Calculated properties

Within GGA-PBEsol, CaCd2Al2Se6 [P1] is found to have a lowest ω_opt(Γ) (< 0 if imaginary) of 39.19 cm-1, a relative permittivity εr (electronic contribution, averaged over directions) of 5.995 and an isotropically averaged refractive index n(λ → ∞) of 2.449.